At the r2SCAN+rVV10 level, a loss peak (mostly the O-H stretch of OH bonded to Hf and Si) in the infrared difference spectrum (after less before, reacting groups only, field normal to the surface, 20 cm-1 line width) of the step O-H* + O-Hf(OMe)3* → (O)2Hf(OMe)2* + MeOH (earlier: Hf(OMe)4 monomer binds at O-H and loses OMe as MeOH) on amorphous SiO2 slab bearing 4.1 OH per square nanometer of surface (1.5 nm² surface cell) (remark: such values missed their lab check in r2SCAN+rVV10; one small patch, and a learned potential made the glass; the product may have lower forms) shows a harmonic vibrational frequency of 3771 cm⁻¹.